Computed values

formula  theory  remark  ΔE of reaction with adsorbates at infinite separation [eV]
oxygen transfer from CH3CCHC(CH2)O* to the Sc/Si-terminated ScSi(010) surface (c < a < b axis convention) to give CH3CCHCCH2* and O*  optB88-vdW//rev-vdW-DF2  not checked against measurements; the program warned about an electronic state  -0.44